Relaxed structures from a DFT study of the reaction SiCl4* → SiCl3* + Cl* on Si-terminated tetragonal MoSi2(112) precovered with 2.4 (CH3)3CN per nm²

They can include metastable forms and reference structures, such as a clean host or a free molecule. Learned potentials proposed many of the starting structures, and made any amorphous part.

A slab (C16H36Mo32N4Si80), relaxed in rev-vdW-DF2 with the first 64 atoms held:
168
Lattice="12.8556 0 0 -0.0108 12.8556 0 0 0 27.5" pbc="T T F"
Si 0.033 0.033 6
Si 6.461 0.033 6
Si 3.244 3.247 6
Si 9.672 3.247 6
Si 0.028 6.461 6
Si 6.456 6.461 6
Si 3.239 9.675 6
Si 9.667 9.675 6
Si 4.03 0.817 6.673
Si 10.458 0.817 6.673
Si 0.814 4.031 6.673
Si 7.242 4.031 6.673
Si 4.025 7.245 6.673
Si 10.453 7.245 6.673
Si 0.808 10.459 6.673
Si 7.236 10.459 6.673
Mo 1.63 1.631 7.321
Mo 8.058 1.631 7.321
Mo 4.841 4.845 7.321
Mo 11.269 4.845 7.321
Mo 1.624 8.059 7.321
Mo 8.052 8.059 7.321
Mo 4.836 11.273 7.321
Mo 11.263 11.273 7.321
Si 5.657 2.445 7.968
Si 12.085 2.445 7.968
Si 2.44 5.659 7.968
Si 8.868 5.659 7.968
Si 5.652 8.873 7.968
Si 12.079 8.873 7.968
Si 2.435 12.087 7.968
Si 8.863 12.087 7.968
Si 0.015 0.015 8.641
Si 6.443 0.015 8.641
Si 3.226 3.229 8.641
Si 9.654 3.229 8.641
Si 0.01 6.443 8.641
Si 6.438 6.443 8.641
Si 3.221 9.657 8.641
Si 9.649 9.657 8.641
Mo 4.042 0.829 9.289
Mo 10.47 0.829 9.289
Mo 0.826 4.043 9.289
Mo 7.253 4.043 9.289
Mo 4.037 7.257 9.289
Mo 10.465 7.257 9.289
Mo 0.82 10.471 9.289
Mo 7.248 10.471 9.289
Si 1.642 1.643 9.937
Si 8.069 1.643 9.937
Si 4.853 4.857 9.937
Si 11.281 4.857 9.937
Si 1.636 8.071 9.937
Si 8.064 8.071 9.937
Si 4.847 11.285 9.937
Si 11.275 11.285 9.937
Si 5.639 2.427 10.609
Si 12.066 2.427 10.609
Si 2.422 5.641 10.609
Si 8.85 5.641 10.609
Si 5.633 8.855 10.609
Si 12.061 8.855 10.609
Si 2.417 12.069 10.609
Si 8.845 12.069 10.609
Mo 0.024 0.014 11.306
Mo 6.455 0.026 11.261
Mo 3.234 3.23 11.262
Mo 9.652 3.23 11.308
Mo 0.018 6.444 11.313
Mo 6.442 6.446 11.272
Mo 3.241 9.669 11.265
Mo 9.658 9.659 11.252
Si 4.033 0.795 11.847
Si 3.992 7.302 11.809
Si 7.199 10.488 11.836
Si 10.442 0.799 11.881
Si 0.81 4.034 11.896
Si 7.265 4.057 11.886
Si 10.448 7.242 11.91
Si 0.828 10.453 11.886
Si 4.826 4.754 12.533
Si 8.066 8.013 12.535
Si 1.644 1.581 12.662
Si 8.03 1.579 12.689
Si 1.67 8.011 12.668
Si 11.254 11.263 12.665
Si 11.239 4.858 12.772
Si 4.859 11.275 12.777
Mo 5.605 2.417 13.178
Mo 12.069 2.437 13.166
Mo 2.462 5.594 13.163
Mo 8.771 5.688 13.234
Mo 12.102 8.834 13.159
Mo 5.59 8.852 13.179
Mo 8.811 11.996 13.174
Mo 2.428 12.055 13.193
Si 3.254 3.182 13.842
Si 9.855 9.61 13.833
Si 12.701 0.087 13.881
Si 9.724 3.002 13.868
Si 12.821 6.505 13.92
Si 3.264 9.649 13.868
Si 6.516 12.845 13.888
Si 4.546 6.669 14.056
Si 4.207 0.602 14.332
Si 7.021 4.131 14.308
Si 7.611 9.851 14.26
Si 10.395 0.678 14.41
Si 0.973 3.775 14.403
Si 0.952 10.188 14.373
Si 6.87 6.966 14.468
Si 10.533 7.081 14.486
N 0.907 11.942 14.933
N 8.703 3.984 14.97
N 1.058 5.522 14.989
N 6.781 8.652 15.325
H 2.434 7.701 15.812
H 2.082 1.242 16.15
H 4.913 10.459 16.1
H 3.553 5.311 16.188
H 10.869 4.695 16.276
H 0.319 1.427 16.363
C 1.443 5.863 16.421
H 0.758 7.927 16.368
C 1.016 12.215 16.426
H 8.6 1.729 16.47
H 10.839 2.929 16.508
C 8.881 3.899 16.474
C 1.688 7.363 16.546
H 6.51 11.14 16.503
H 3.149 11.806 16.546
H 4.424 8.004 16.624
C 1.202 0.855 16.688
C 6.366 8.97 16.73
H 11.694 12.225 16.668
H 7.11 2.65 16.8
C 10.366 3.876 16.807
H 2.518 3.995 16.802
C 2.694 5.083 16.838
H 8.71 6.042 16.756
C 5.767 10.377 16.79
H 7.16 5.162 16.927
H 2.125 10.375 16.851
H 12.447 10.63 16.923
C 8.197 2.619 16.979
C 2.212 11.463 17.009
C 8.243 5.12 17.133
H 12.24 6.033 17.105
C 12.576 11.713 17.085
H 5.726 6.934 17.215
C 5.335 7.963 17.238
H 8.376 9.651 17.239
H 0.085 4.396 17.288
C 0.296 5.473 17.355
H 2.05 7.601 17.558
H 8.095 7.922 17.562
C 7.634 8.918 17.596
H 1.349 1.029 17.765
H 5.424 10.602 17.811
H 10.516 4.011 17.89
H 2.957 5.35 17.874
H 8.37 2.507 18.061
H 2.268 11.645 18.093
H 8.378 5.071 18.224
H 12.607 11.903 18.169
H 5.058 8.201 18.277
H 0.569 5.707 18.395
H 7.392 9.156 18.644
